Within transition-state theory on ωB97M-V//r2SCAN+rVV10, the reaction NH2* + OctPO3H2 → C8H18O3P* + NH3 (OctPO3H2 = octylphosphonic acid) on a-Si3N4 with an areal density of 4.3 per nm² for NH2 and 4.3 per nm² for NH (2.33 nm² surface unit cell, gas-phase pressure of 10 Pa) (remark: r2SCAN+rVV10 missed its lab check on sticking probabilities; its edge-sharing tetrahedra may be unusually reactive; one patch of a glass that a learned potential made; other bonds change too; the slab has a lower form; with estimated vibrations) is found to have a base-10 logarithm of the reverse rate coefficient in s⁻¹ at 250 °C of 4.1.
Within transition-state theory on optB88-vdW//r2SCAN+rVV10, the reaction Ru(tmm)(CO)3 → C7H5O3Ru* + H* (by C-H scission; Ru(tmm)(CO)3 = tricarbonyl(trimethylenemethane)ruthenium) on clean tungsten (110) surface (1.13 nm² surface unit cell, gas-phase pressure of 10 Pa) (remark: r2SCAN+rVV10 missed its lab check on sticking probabilities) is found to have a base-10 logarithm of the reverse rate coefficient in s⁻¹ at 250 °C of 4.5 and a log10 of the reaction probability at 250 °C of 0.0.